H-passivated Ge(100)-2×1 with each dimer atom bonded to one H, methylsilane adsorbed, 1.28 nm² supercell by r²SCAN+rVV10 → nearest-neighbor distance from the molecule's Si to surface H 2.96 angstrom
H/Si<sub>0.5</sub>Ge<sub>0.5</sub>(100)-(2×1) (two H per dimer, one on each atom), SiH4 adsorbed, 1.22 nm² supercell by r²SCAN+rVV10 (remark: one random arrangement of the alloy) → nearest-neighbor distance from the molecule's Si to surface H 3.02 angstrom